DFT results

a-SiO$_2$ with a surface OH coverage of 4.1 per nm², reaction O-H* + Ru(EtCp)2 → O-Ru(EtCp)* + EtCpH (Ru(EtCp)2 = bis(ethylcyclopentadienyl)ruthenium) at a full inhibitor layer of (dimethylamino)dimethyl(3,3,3-trifluoropropyl)silane (bound by SiMe2(C2H4CF3)(NMe2) + H* → SiC5H10F3* + C2H7N; 2.1 per nm²), supercell area of 1.45 nm² by r2SCAN+rVV10 (remark: an unconfirmed saddle; one patch of a glass that a learned potential made; the slab has a lower form) => interatomic distance between the reacting hydrogen and carbon atoms at the transition state 1.37 Å, interatomic distance between the reacting ruthenium and oxygen atoms at the transition state 2.24 Å, interatomic distance between the reacting oxygen and hydrogen atoms at the transition state 1.22 Å, reacting Ru-C distance at the transition state, shortest of 5 2.15 Å, d(Ru–C)_TS, longest of 5 reacting pairs 3.03 Å
bare Mo(110) slab, reaction MoCl5 → MoCl4* + Cl* at a full inhibitor layer of FC6H4NH2 (bound by FC6H4NH2 → C6H5NF* + ½ H2; 2.6 per nm²), less one molecule per cell,, supercell area of 1.54 nm² by r2SCAN+rVV10 (remark: not checked against measurements) => transition-state energy relative to the separated reactants -5.19 eV, reaction energy with the products still adsorbed, referenced to the separated reactants -5.31 eV
bare W(110) slab, AlCl3 adsorbed on a full inhibitor layer of butanethiol (bound by BuSH → C4H9S* + ½ H2; 6.1 per nm²), 1.48 nm² surface unit cell, gas-phase pressure of 10 Pa by transition-state theory on optB88-vdW//r2SCAN+rVV10 (remark: not checked against measurements; with estimated vibrations) => log10 of the equilibrium fractional coverage by the intact molecule at 250 °C, ignoring reactions -8.2
NH$_2$/NH-terminated amorphous Si$_3$N$_4$ (4.3 NH$_2$/nm², 4.3 NH/nm²), tris(acetylacetonato)rhodium adsorbed, 2.33 nm² surface unit cell, gas-phase pressure of 10 Pa by transition-state theory on optB88-vdW//r2SCAN+rVV10 (remark: not checked against measurements; one patch of a glass that a learned potential made; the slab has a lower form) => log10 of the equilibrium fractional coverage by the intact molecule at 250 °C, ignoring reactions -4.3
bare Cu(111) slab, reaction TiBr4 → TiBr3* + Br* at a full inhibitor layer of aniline (bound by aniline → C6H6N* + ½ H2; 5.4 per nm²), 1.48 nm² surface unit cell, gas-phase pressure of 10 Pa by transition-state theory on optB88-vdW//r2SCAN+rVV10 (remark: not checked against measurements; a surface atom is drawn up, over an unknown barrier; from a constrained structure, not a true saddle; the inhibitors move aside, over an unknown barrier; the top may be a constrained point on the way into the layer; the top of the way in, as none of the reaction's own was located; with estimated vibrations) => Arrhenius activation energy of the reaction from the adsorbed state at 400 °C 3.06 eV, log10 of the first-order rate constant for reaction of the adsorbed species, in s⁻¹, at 400 °C -9.9, log10 of forward reaction events per site per second at 400 °C, disregarding the reverse reaction -19.6
amorphous MoO$_3$ with 4.1 OH/nm² (model of the native oxide on Mo), (1,3-cyclohexadiene)(p-cymene)ruthenium adsorbed, 1.46 nm² surface unit cell, gas-phase pressure of 10 Pa by transition-state theory on rev-vdW-DF2//r2SCAN+rVV10 (remark: not checked against measurements; one patch of a glass that a learned potential made) => log10 of the equilibrium fractional coverage by the intact molecule at 250 °C, ignoring reactions -1.1
wurtzite-phase ZnO(0001) hydroxylated to a coverage of 5.6 bridge-bonded OH per nm², reaction O-[C3H9Si]* + MoO2Cl2 → O-MoOCl2(O[C3H9Si])* at a full inhibitor layer of (dimethylamino)trimethylsilane (bound by SiMe3(NMe2) + H* → SiC3H9* + C2H7N; 2.8 per nm²), less one molecule per cell,, 1.44 nm² surface unit cell, gas-phase pressure of 10 Pa by transition-state theory on HSE06-D3(BJ)//r2SCAN+rVV10 (remark: not checked against measurements; an unconfirmed saddle; other bonds change too; the polar slab has an unscreened field; the product can fall back, so it assumes a further step that takes 1 s; with estimated vibrations) => log10 of net reaction events per site per second at 250 °C, disregarding competing reactions -10.6, log10 of net reaction events per site per second at 400 °C, disregarding competing reactions -5.3, log10 of net reaction events per site per second at 550 °C, disregarding competing reactions -3.5
amorphous HfO2 with 6.7 OH per nm², carrying the product of O-H* + Mo(NtBu)2(NMe2)2 → O-Mo(NtBu)2(NMe2)* + HNMe2, H2 adsorbed, 2.39 nm² cell by HSE06-D3(BJ)//r2SCAN+rVV10 (remark: not checked against measurements; one patch of a glass that a learned potential made; the reference surface relaxed to a lower form) => adsorption energy of the intact molecule, negative when bound -0.10 eV
bare TiN(100) surface, tricarbonyl(trimethylenemethane)ruthenium adsorbed on a full inhibitor layer of iodoethane (bound by EtI → C2H5* + I*; 1.7 per nm²), supercell area of 1.78 nm² by rev-vdW-DF2//r2SCAN+rVV10 (remark: not checked against measurements; its electronic state is in doubt) => adsorption energy of the intact molecule, negative when bound -1.07 eV
a-Ta$_2$O$_5$ with a surface OH coverage of 4.7 per nm², reaction Ru(PhEt)(Et-chd) → RuC8H12* + C8H10* (and then C8H10 leaves to the gas; Ru(PhEt)(Et-chd) = (1-ethyl-1,4-cyclohexadiene)(ethylbenzene)ruthenium), supercell area of 1.27 nm² by rev-vdW-DF2//r2SCAN+rVV10 (remark: r2SCAN+rVV10 missed its lab check on barriers; a lower path may exist; crowded by its periodic images; one patch of a glass that a learned potential made; the saddle may be that of another motion; the slab has a lower form) => energy barrier with respect to the adsorbed state 1.71 eV, transition-state energy relative to the separated reactants 0.46 eV
bare Ru(0001) slab, reaction TiBr4 → TiBr3* + Br* at a full inhibitor layer of aniline (bound by aniline → C6H6N* + ½ H2; 1.9 per nm²), supercell area of 1.57 nm² by optB88-vdW//r2SCAN+rVV10 (remark: not checked against measurements; from a constrained structure, not a true saddle) => transition-state energy relative to the separated reactants -3.29 eV, increase in TS energy caused by the inhibitor, relative to the uninhibited surface, each at its best site 0.30 eV
hydroxylated hexagonal La2O3(0001), with 10.0 OH per nm², MoCl5 adsorbed on a full inhibitor layer of butanethiol (bound by BuSH + OH* → C4H9S* + H2O; 5.8 per nm²), less one molecule per cell,, 1.20 nm² cell by transition-state theory on r2SCAN+rVV10 (remark: not checked against measurements; the slab has a lower form; the surface has many forms, and lower ones may exist; with estimated vibrations) => Arrhenius desorption activation energy of the intact molecule at 400 °C 0.69 eV, log10(A$_{des}$ / s⁻¹) for molecular desorption at 400 °C 16.5, log10(k$_{des}$/s⁻¹) for molecular desorption at 250 °C 9.9, log10(k$_{des}$/s⁻¹) for molecular desorption at 400 °C 11.4, log10(k$_{des}$/s⁻¹) for molecular desorption at 550 °C 12.3
model native oxide of W: a-WO$_3$, 4.1 OH nm⁻², reaction O-H* + Si(nPr)(OMe)3 → O-Si(nPr)(OMe)2* + MeOH (Si(nPr)(OMe)3 = trimethoxy(propyl)silane), supercell area of 1.46 nm² by optB88-vdW//r2SCAN+rVV10 (remark: r2SCAN+rVV10 missed its lab check on barriers; a higher saddle may lie on the way; an approximate top, which may be no true saddle; one patch of a glass that a learned potential made) => energy barrier with respect to the adsorbed state 0.78 eV, transition-state energy relative to the separated reactants -0.64 eV
clean distorted cubic-phase TaN(100), HfCl4 adsorbed on a full inhibitor layer of acetic acid (bound by AcOH → C2H3O2* + ½ H2; 5.2 per nm²), less one molecule per cell,, 1.54 nm² surface unit cell, gas-phase pressure of 10 Pa by transition-state theory on rev-vdW-DF2//r2SCAN+rVV10 (remark: not checked against measurements; its electronic state is in doubt; the ideal slab's distortion is peculiar to this cell; with estimated vibrations) => log10 of the equilibrium fractional coverage by the intact molecule at 250 °C, ignoring reactions 0.0
bare Pt(111) slab, MoCl5 adsorbed on a full inhibitor layer of butanal (bound by butanal → C4H7O* + ½ H2; 5.4 per nm²), supercell area of 1.67 nm² by transition-state theory on r2SCAN+rVV10 (remark: not checked against measurements; the adsorbed precursor is ionized, so this holds only at about one per cell; the reference layer relaxed to a lower form; with estimated vibrations) => Arrhenius desorption activation energy of the intact molecule at 400 °C 0.79 eV, log10(A$_{des}$ / s⁻¹) for molecular desorption at 400 °C 16.8, log10(k$_{des}$/s⁻¹) for molecular desorption at 250 °C 9.2, log10(k$_{des}$/s⁻¹) for molecular desorption at 400 °C 10.9, log10(k$_{des}$/s⁻¹) for molecular desorption at 550 °C 12.0
amorphous Al2O3 with 7.2 OH per nm², reaction MoCl5 → MoCl4* + Cl* at a full inhibitor layer of FC6H4NH2 (bound by FC6H4NH2 + OH* → C6H5NF* + H2O; 3.6 per nm²), 1.11 nm² cell by r2SCAN+rVV10 (remark: not checked against measurements; one patch of a glass that a learned potential made; the slab has a lower form) => reaction energy with the products still adsorbed, referenced to the separated reactants -0.21 eV
wurtzite-structure (B4) CoO(0001) with 5.7 bridging OH per nm², standing in for the native oxide of cobalt, reaction O-[C3H9Si]* + HfCl4 → O-HfCl3* + [C3H9Si]Cl at a full inhibitor layer of (dimethylamino)trimethylsilane (bound by SiMe3(NMe2) + H* → SiC3H9* + C2H7N; 2.8 per nm²), less one molecule per cell,, supercell area of 1.40 nm² by optB88-vdW//r2SCAN+rVV10 (remark: not checked against measurements; a higher saddle may lie on the way; from a constrained structure, not a true saddle; this method nearly closes the oxide's gap) => transition-state energy relative to the separated reactants -1.01 eV, energy barrier with respect to the adsorbed state 2.23 eV
H–Si(110) (every top-layer Si singly H-terminated), reaction Si-H* + HfCp(NMe2)3 → Si-Hf(C5H5)(NMe2)2* + HNMe2 (HfCp(NMe2)3 = (cyclopentadienyl)tris(dimethylamido)hafnium), supercell area of 1.25 nm² by rev-vdW-DF2//r2SCAN+rVV10 (remark: not checked against measurements) => overall reaction energy, separated reactants to separated products 0.18 eV
clean (111) surface of copper in comparison with amorphous SiO$_2$ bearing 4.1 OH per square nanometer, initial uptake of tris(tert-butoxy)(hydroxy)silane with no inhibitor, precursor supplied at 10 Pa by transition-state theory on optB88-vdW//r2SCAN+rVV10 (no better than guessing on published processes) (remark: r2SCAN+rVV10 missed its lab check on sticking probabilities; first steps on ideal surfaces, not a film's selectivity; one patch of a glass that a learned potential made; the limits are for a further step that takes 1 s or no time; the slab has a lower form; this approach missed its lab check on selectivity) => lower bound on the orders of magnitude by which uptake is faster on Cu(111) than on SiO$_2$ at 250 °C -2.3, lower bound on the orders of magnitude by which uptake is faster on Cu(111) than on SiO$_2$ at 350 °C 0.0, upper limit of log10 of the uptake rate on Cu(111) over that on SiO$_2$ at 250 °C 1.6, upper limit of log10 of the uptake rate on Cu(111) over that on SiO$_2$ at 350 °C 1.8